{"compound": "Cu", "space_group": "Fm-3m, no. 225", "system": "Zn impurity on the (111) surface, substitutional Zn in the topmost Cu layer at the base of a close-packed step (type B, triangular microfacet), Zn–Zn spacing 7.6 Å along the step, unreconstructed vicinal (332) with 11.7 Å terraces", "method": "DFT-PBEsol", "remark": "converged only to about 0.04 eV", "change in work function (Φ − Φ_clean) [eV]": 0.05}